Calculations on Mg₃SbH₃ in Pm-3m with GGA-PBEsol yield a bulk modulus B of 40 GPa.
Calculations on monoclinic sodium hydroxide (+3% strain along the [010] axis, no transverse cell relaxation) with GGA-PBEsol yield an E_strained − E_unstrained of 2.430 meV per atom and a uniaxial stress (+ tensile, − compressive) of 2.467 GPa.
With PBE+D3(BJ), we obtain for AlB3As4 in Imm2 a volumetric mass density of 3.858 g/cm3, an average nearest-neighbor distance ⟨dNN⟩ of 2.011 Å, a unit-cell parameter a of 3.514 Å, a unit-cell edge length b of 14.02 Å, a c lattice constant of 6.274 Å and a mean first-shell distance ⟨R⟩ for the As site of 2.014 Å.
With MACE-MPA-0 (machine-learned potential), we obtain for chalcopyrite MgSnAs2 in I-42d a cell volume per atom of 28.4 Å³ per atom.
With GFN1-xTB (tight binding), we obtain for TiWS₃Se in P3m1 (remark: doubtful: it relaxed to a cell whose proportions differ from the given one's by over 8%) a density of electronic states g(E) within roughly 0.4 eV on either side of the Fermi level of 0.457 states/eV per atom.
Calculations on t-selenium with GGA-PBEsol (remark: doubtful: it includes the strain energy of another functional's geometry) yield a relative total energy (P3121 phase taken as zero) of -0.02 meV per atom.
With GGA-PBE, we obtain for Ge₆SSe₂Te₃ in C2/m (remark: doubtful: the gap is so narrow that the bands may be crossed or inverted) a theoretical VBM–CBM gap of 0.13 eV.
Calculations on AlN (aluminum nitride) (-1.6% (10-10) biaxial strain) with HSE06 hybrid DFT yield a theoretical VBM–CBM gap of 5.68 eV. When unstrained AlN (2H, P63mc) is measured, the band gap is 6.2 eV (300 K).
Calculations on anti-ThCr2Si2-type Gd₂BiO₂ with GGA-PBEsol yield a magnetic moment per atom of 2.79 μB per atom.
Calculations on HfRu₂IrO₈ in Pmmm with GGA-PBE yield a cell volume per atom of 11.3 Å³ per atom.
Calculations on SrGa2Al2 in Imm2 with LDA (VWN) yield a density of electronic states g(E) within roughly 0.2 eV on either side of the Fermi level of 0.241 states/eV per atom.
Calculations on Mn₂P (dimanganese phosphide) in P-62m with SevenNet-l3i5 (machine-learned potential) yield an enthalpy of formation of -0.57 eV/atom.